DFT results

At the r2SCAN meta-GGA level, S_Al at the Σ3 (112)[1-10] STGB in CsCl-type IrAl (one solute atom per 0.88 nm²) (remark: not checked against measurements) shows a Rice-Wang strengthening energy per solute atom (positive = strengthening, negative = embrittling), solute in its most stable site on either fracture surface of -2.55 eV, a ΔW_sep per unit area with the solute on its preferred fracture surface, at the most stable site of -0.47 J/m² and a surface segregation energy from a substitutional site in bulk IrAl, solute at its most stable site on either fracture surface (negative if bound) of -4.34 eV.